Simulation summary

With DFT (r2SCAN), we obtain for Y-substituted wurtzite Al₀.₆₇Sc₀.₃₃N (16.7% cation-site substitution) ((0001) layer under equibiaxial strain of 0%, one Al₂₄Sc₁₆Y₈N₄₈ special quasi-random cell, domain-wall-free polarity inversion through the h-BN-like layered structure) (remark: not checked against measurements) a switching barrier of 187.8 meV per formula unit and an energy of the reversed state relative to the start, with the dopants left in place of -0.8 meV per formula unit. Calculations on Ca₂Pt₂Cd in #71 with r2SCAN+SOC + Boltzmann transport (remark: the same calculation in r2SCAN missed its lab check) yield a phonon-limited resistivity at 295 K (along a) of 9.41 μΩ cm, a phonon-limited resistivity at 295 K (along b) of 13.8 μΩ cm, a phonon-limited resistivity at 295 K (along c) of 14.8 μΩ cm and a phonon-limited resistivity at 295 K (averaged over directions) of 12.2 μΩ cm. Calculations on V_Se in zinc-blende ZnSe (charge state 0) with DFT (r2SCAN) (remark: such values missed their lab check, which had only other elements) yield an initial-state Zn 2p binding-energy shift from the perfect crystal (mean over 3 atoms 1.9 Å from the defect's centre) of 0.14 eV, an initial-state Zn 2p binding-energy shift from the perfect crystal (one atom 3.0 Å from the defect's centre) of 0.55 eV, an initial-state Se 3d binding-energy shift from the perfect crystal (mean over 6 atoms 3.8 Å from the defect's centre) of -0.04 eV, an initial-state Se 3d binding-energy shift from the perfect crystal (mean over 3 atoms 3.9 Å from the defect's centre) of -0.11 eV and an initial-state Se 3d binding-energy shift from the perfect crystal (mean over 3 atoms 4.0 Å from the defect's centre) of 0.18 eV. Calculations on Al(N(CH₃)₂)3F* on RuAl(110) with mixed Al/Ru termination with rev-vdW-DF2 (remark: this method missed its lab check) yield a formation energy (against Al(s), CH4(g), NH3(g), HF(g) and H2(g)) of 0.76 eV. Calculations on Bi impurity in hafnium diboride (HfB₂) in #191 (chemical potentials bounded by the elemental phases or spontaneous vacancy formation, competing compounds not considered) with DFT (r2SCAN) (remark: this method missed its lab check; may not be converged with the cell's size; this route is in doubt) yield an equilibrium activation energy of diffusion by Hf vacancies, from its most stable site (Hf-rich) of 9.94 eV and an equilibrium activation energy of diffusion by Hf vacancies, from its most stable site (B-rich) of 6.73 eV. With hybrid DFT (HSE06), we obtain for interstitial H in amorphous In-Mg oxide (In:Mg = 5:1) (mean over 3 sites with 1 In + 1 Mg around the site, Fermi level at the conduction band minimum, against ½H2) (remark: a learned potential made the glass; not checked against measurements) a formation energy (charge -1, counting only the hydride at -1) of 1.71 eV. With DD-PBE0, we obtain for hydrogen interstitial (H_i) in amorphous In-Ta oxide with In:Ta = 5:1 (remark: a learned potential made the glass; leaves out levels buried in the valence band) a standard deviation over sites of the filled Kohn-Sham level of H (charge -1) of 0.21 eV. Calculations on a single In adatom on bare β-Si3N4(0001) with transition-state theory on PBEsol (remark: the same calculation in r2SCAN+rVV10 missed its lab check on barriers; the adatom is metastable, as it's lower once it enters or rearranges the surface; the surface is metastable, as it has a lower form; the prefactor is assumed, and may be tenfold off) yield a rate per path of hopping in the easiest direction (25 °C) of 380000 s⁻¹, a rate per path of hopping in the easiest direction (100 °C) of 1.3e+07 s⁻¹, a rate per path of hopping in the easiest direction (250 °C) of 8.4e+08 s⁻¹ and a rate per path of hopping in the easiest direction (400 °C) of 8.9e+09 s⁻¹. With ωB97X-D3(BJ), we obtain for the gas-phase oxidative addition Ru(chd)(CO)2 + GeH4 → RuH(GeH3)(chd)(CO)2 (chd: 1,3-cyclohexadiene) (remark: a species has a lower, rearranged form) a Hirshfeld charge on the Ru in the product of 0.25 e. Calculations on silicon carbide (SiC) in #216 (sheared along [100] on (001), cell otherwise free to relax) with RPBE (remark: not checked against measurements; the crystal gives way abruptly) yield an engineering shear strain at the peak stress of 35.9 %. With r2SCAN+rVV10, we obtain for the reaction O-HfCl3* + H2O → O-HfCl2(OH)* + HCl (co-reactant's ligand exchange; following O-H* + HfCl4 → O-HfCl3* + HCl; the grafted Hf is bonded to one O and one OH of the surface) on a-InGaZnO₄ with 6.9 OH/nm² (periodic surface cell, 1.16 nm²) (remark: this method missed its lab check on barriers; a higher saddle may lie on the way; one patch of a glass that a learned potential made; other bonds change too; the reference surface relaxed to a lower form; the saddle may be that of another motion) an activation barrier (from the adsorbed state) of 1.32 eV, a transition-state energy (relative to the separated reactants) of 0.08 eV and an overall barrier (largest rise from any state to a later one, desorption included) of 1.57 eV. With hybrid DFT (HSE06), we obtain for N on O's site with added H near the interface of amorphous HfO2 on amorphous InGa3Zn2O8 (2.3 Å into the amorphous InGa3Zn2O8 from interface 1) (remark: one site in one model; includes a wider rearrangement of the stack; its depth differs with its charge; the passivant doesn't stay bonded at the defect; not checked against measurements) a passivation reaction energy (negative if exothermic) exchanging atoms with H2 molecules (Fermi level at mid-gap of amorphous InGa3Zn2O8) of -1.60 eV. Calculations on a Ga atom (bonded to 4 O; 3.87 Å from the defect) at an O vacancy holding two H (charge +2; as one H on metal and a hydroxyl; the missing O was bonded to 2 Ga and 1 Zn; nearest metals Ga at 1.8 Å, Ga at 1.9 Å, Zn at 3.2 Å, Ga at 3.4 Å and Ga at 3.5 Å) in gallium zinc oxide (amorphous, 2 Ga per 1 Zn) with DFT (r2SCAN) (remark: such values missed their lab check; a learned potential made the glass) yield a quadrupole coupling C_Q of ⁷¹Ga of -21.6 MHz and a field-gradient asymmetry η of 0.60. With DFT (r2SCAN), we obtain for Ti at an Ru site in a-Ru₇₂B₂₈ (avg. over sites) (remark: a learned potential made the glass) a Bader charge of Ti of 1.48 e, a Bader volume of Ti of 8.6 Å³, a magnetic moment of Ti of 0 μB and a distance from Ti to its nearest atom of 2.33 Å. With PBEsol on r2SCAN+rVV10 geometries, we obtain for an unsupported (001) nanosheet comprising 6 cationic layers of m-ZrO₂ (P21/c) (2×1 in-plane supercell, bare slab, 1 Ta replacing Zr plus 1 N replacing O in a 54 Å² cell, dopants in the topmost cation layer) (remark: the same calculation in r2SCAN+rVV10 missed its lab check) a segregation energy from the film's middle (negative if favorable) of -0.616 eV per Ta. With RPBE//r2SCAN+rVV10, we obtain for the reaction NH3(g) → NH2* + H* (dissociative adsorption; NH2 goes to the Ga atom and H to the N atom) at two bonded surface atoms (bare Ga and bare N) on clean GaN(10-10), with one Si atom in the nearest like top site that isn't bonded to the site (1.32 nm² cell) (remark: not checked against measurements; the adsorbed state is at another site) an adsorption energy before reaction (negative if bound) of -1.33 eV. Calculations on the reaction Si-O + HBr → Si-Br + H-O of one molecule with one Si-O bond in amorphous SiO₂ (OH/Si = 1/6, modeled as Si₃₆O₇₅H₆) (scissile bond of 1.61 Å chosen to give a low-energy product, attacked Si center 4-fold coordinated by O, departing O 2-fold by Si with a bond angle of 141°) with r2SCAN+rVV10 (remark: not checked against measurements; the glass is a bond-switching model) yield an energy of the molecule beside the bond before it reacts (relative to the free gas and the empty glass) of -0.16 eV. Calculations on the adsorbed product of the step O-Hf(C5H5)(NMe2)2* + H2O → O-Hf(C5H5)(NMe2)(OH)* + HNMe2 (earlier: HfCp(NMe2)3 binds at O-H and loses NMe2 as HNMe2) on hydroxylated m-HfO₂(001) at a bridging OH coverage of 7.6 nm⁻² (adsorbed at an areal density of 0.95/nm²) with r2SCAN on r2SCAN+rVV10 geometries (remark: the product may have lower forms) yield a shift of the vacuum level by the adsorbate (relative to the adsorbate-free surface) of -0.66 eV. With r2SCAN on r2SCAN+rVV10 geometries, we obtain for Ta substituting for Hf paired with N substituting for O at the 180° DW on (100) in polar o-HfO₂ (Pca21) (tetragonal sense reversed at the wall, polar layers in step, q = 0, defect at (0, 0, 0) and (0.25, -0.25, 0.25) of the non-polar parent cell, 3-fold O, 51 Å²/defect of wall) (remark: not checked against measurements) a size of its energy difference between the two domains of 0.002 eV. Calculations on the reaction Si-CH3 + CH3OH → Si-OCH3 + CH4 of one molecule with one Si-CH3 bond in amorphous SiC:H dielectric whose H atomic fraction is 42% (represented by Si₄₀C₄₄H₆₀) (1.87 Å Si–C bond, the one site taken for a low TS, attacked Si neighbours 1 H and 3 C, leaving C neighbours 3 H and 1 Si, 107°, 112° and 114° to the bond) with transition-state theory on r2SCAN+rVV10 (remark: not checked against measurements; the glass is a bond-switching model; may be several orders of magnitude too high; no tunnelling or back reaction) yield a log10 of the rate constant in s⁻¹ (once the molecule is beside the bond, 25 °C) of -15.2 and a log10 of the rate per bond in s⁻¹ (in equilibrium with the gas at 1 bar, 25 °C) of -23.2. With binary-encounter-Bethe (BEB) theory on Hartree-Fock orbitals with an ωB97M-V threshold, we obtain for gaseous SbH2(OiPr) (name: dihydrido(isopropoxo)antimony) (remark: not checked against measurements) a total electron-impact ionization cross section at 12 eV of 0.717 Å² and a total electron-impact ionization cross section at 15 eV of 2.19 Å². With r2SCAN+rVV10 on rescaled PBEsol geometries, we obtain for adsorbed atomic Cl on the (111) surface of Co in Fm-3m (unreconstructed, with the B step (close-packed, with a triangular microfacet), on the vicinal (332) surface with terraces 11.3 Å wide, one Cl per 7.3 Å of step, with Cl in the terrace's middle, in an hcp hollow, bonded to 3 Co of the terrace) a magnetic moment of Cl of 0.1 μB. Calculations on the reaction Sr* + 2 F* + 2 NH3(g) → Sr vacancy + SrF2(NH3)2(g) at a top Sr atom (originally bonded to 7 F) on SrF₂(111) surface (1.29 nm^2 surface supercell) with ωB97M-V//r2SCAN+rVV10 (remark: not checked against measurements) yield an overall reaction energy per atom removed of 5.20 eV. Calculations on In on Hf's site near the interface of amorphous HfO2 on amorphous In2O3 (1.3 Å into the amorphous HfO2 from interface 1, at a site bonded to 6 O) with hybrid DFT (HSE06) (remark: one site in one model; one charge is only metastable; involves a charge at which the stack's own anions bond to each other; not converged with the cell's size; this method missed its lab check) yield a transition level above valence band of amorphous In2O3 (+1/0) of 2.07 eV, a transition level below conduction band of amorphous In2O3 (+1/0) of -0.03 eV, a transition level above valence band of amorphous HfO2 (+1/0) of 2.36 eV and a transition level below conduction band of amorphous HfO2 (+1/0) of 3.20 eV.